DFT results

Within r2SCAN + spin-orbit coupling, RuAsTe (space group P21, monoclinic) is found to have a spin splitting of the valence band of 0.00 meV, a spin-splitting parameter α of the valence band of 0.09 eV Å and a conduction-band spin splitting of 0.00 meV. Ga2In2Pd3 (space group Immm, orthorhombic) was studied in r2SCAN meta-GGA, where its absolute value of the nuclear quadrupole coupling constant of gallium equals 33.0 MHz and its highest nuclear quadrupole resonance frequency of gallium equals 18.4 MHz.